DFT results

In_Ni in a-Ni$_{50}$Ta$_{50}$, mean over sites by RPBE on r2SCAN geometries (remark: the same calculation in r2SCAN missed its lab check; a learned potential made the glass; some hops end in hardly any well; only 1 site gave a value; sites were chosen for an easy hop of the host's atom) => excess activation energy of vacancy-mediated hopping over Ni's own (hop barrier difference less vacancy binding) 0.51 eV